When Cs2Pb(SeO3)2 (R-3m) is calculated with r2SCAN meta-GGA, the electron mass (in the ab plane) is 0.41 m_e and the electron mass (along c) is 0.70 m_e. When Cs2RhBr2F4 (I4/mmm) is calculated with r2SCAN+rVV10, the electron mass (along c) is 42 m_e. When SrCo2O4 (Pmmn) is calculated with r2SCAN+U, the electron mass (along c) is 1.1 m_e, the electron mass (along a) is 1.2 m_e and the electron mass (along b) is 1.7 m_e. When YInTe2 (C2/m) is calculated with r2SCAN+rVV10, the electron mass (at 12° from the normal to the ab plane) is 0.39 m_e, the electron mass (along b) is 0.55 m_e and the electron mass (at 12° from a) is 1.1 m_e. We ran r2SCAN+U on LiVPO4 (Cmcm) and found that its electron mass (along a) is 1.2 m_e, its electron mass (along c) is 1.6 m_e and its electron mass (along b) is 1.6 m_e. We ran r2SCAN meta-GGA on Tl3Mg2F7 (I4/mmm) and found that its electron mass (in the ab plane) is 0.53 m_e and its electron mass (along c) is 3.4 m_e. When Ba2BiOsO6 (R-3) is calculated with r2SCAN meta-GGA, the electron mass (in the ab plane) is 1.3 m_e and the electron mass (along c) is 0.97 m_e. We ran r2SCAN+rVV10 on Sr3AsP (P21/c) and found that its electron mass (along b) is 0.34 m_e and its electron mass (across that direction) is 0.23 m_e. When Fe7(AsO4)6 (P-1) is calculated with r2SCAN+U, the electron mass (along c) is 30 m_e. When LiAgZrSe3 (P21/m) is calculated with r2SCAN meta-GGA, the electron mass (along b) is 0.56 m_e, the electron mass (at 4° from the normal to the bc plane) is 2.1 m_e and the electron mass (at 4° from c) is 11 m_e. When ZrTiSnO6 (P42nm) is calculated with r2SCAN meta-GGA, the electron mass (in the ab plane) is 2.6 m_e and the electron mass (along c) is 0.75 m_e. We ran r2SCAN meta-GGA on Mg2GeSe4 (Pnma) and found that its electron mass (along c) is 0.40 m_e, its electron mass (along b) is 0.48 m_e and its electron mass (along a) is 0.70 m_e.